First-principles data

When SnGe2C2Si7 (Cm) is calculated with PET-OMat-S (machine-learned potential), the shear modulus (Hill average) is 54.13 GPa, the Young's modulus (Hill average) is 135.6 GPa, the highest zone-centre vibration of the computed cell is 702.3 cm⁻¹, the energy of mixing from SnGe4Si7 and SnC4Si7 in the Cm structure is 56.07 meV/atom, the Poisson's ratio (Hill average) is 0.253 and the Vickers hardness (empirical estimate) is 8.173 GPa.
We ran PET-OMat-S (machine-learned potential) on Pt₂NiAgAl₆ (No. 156) and found that its shear modulus (Hill average) is 65.03 GPa, its Young's modulus (Hill average) is 166.7 GPa, its elastic constant C11 is 207.5 GPa, its elastic constant C12 is 90.61 GPa, its elastic constant C13 is 76.00 GPa and its elastic constant C33 is 245.0 GPa.
We ran PET-OMat-S (machine-learned potential) on ordered SnGe₁.₅Si₀.₅C (No. 6) and found that its shear modulus (Hill average) is 24.29 GPa, its Young's modulus (Hill average) is 63.63 GPa, its highest zone-centre vibration of the computed cell is 967.3 cm⁻¹, its Poisson's ratio (Hill average) is 0.310, its longitudinal speed of sound in a polycrystal is 4.131 km/s and its transverse speed of sound in a polycrystal is 2.168 km/s.
We ran SevenNet-0 (machine-learned potential) on Sc₃Pd₂Al₂Ga₂ (No. 6) and found that its shear modulus (Hill average) is 19.92 GPa, its Young's modulus (Hill average) is 55.90 GPa, its highest zone-centre vibration of the computed cell is 288.4 cm⁻¹, its Poisson's ratio (Hill average) is 0.404, its longitudinal speed of sound in a polycrystal is 4.710 km/s and its transverse speed of sound in a polycrystal is 1.894 km/s.
We ran MACE-MPA-0 (machine-learned potential) on Rb2Hg4ScAlTe8 (P222) and found that its shear modulus (Hill average) is 5.37 GPa, its Young's modulus (Hill average) is 13.97 GPa, its highest zone-centre vibration of the computed cell is 270.6 cm⁻¹, its energy of mixing from RbHg2ScTe4 and RbHg2AlTe4 in the I222 structure is 1.534 meV/atom, its Poisson's ratio (Hill average) is 0.302 and its longitudinal speed of sound in a polycrystal is 1.912 km/s.
When TaNi₅ (No. 10) is calculated with EAM (force field), the shear modulus (Hill average) is 89.14 GPa, the Young's modulus (Hill average) is 233.4 GPa, the Poisson's ratio (Hill average) is 0.309, the longitudinal speed of sound in a polycrystal is 5.330 km/s, the transverse speed of sound in a polycrystal is 2.802 km/s and the elastic Debye temperature is 412.5 K.
We ran MACE-MPA-0 (machine-learned potential) on DyY₃Ni₂Ge₆ (No. 191) and found that its shear modulus (Hill average) is 50.63 GPa, its Young's modulus (Hill average) is 128.5 GPa, its elastic constant C11 is 181.6 GPa, its elastic constant C12 is 83.10 GPa, its elastic constant C13 is 51.33 GPa and its elastic constant C33 is 124.3 GPa.
We ran PET-OMat-S (machine-learned potential) on ordered Pd₃PtZn₁.₅Cd₀.₅ (No. 107) and found that its shear modulus (Hill average) is 50.62 GPa, its Young's modulus (Hill average) is 136.7 GPa, its highest zone-centre vibration of the computed cell is 209.6 cm⁻¹, its Poisson's ratio (Hill average) is 0.350, its longitudinal speed of sound in a polycrystal is 4.255 km/s and its transverse speed of sound in a polycrystal is 2.044 km/s.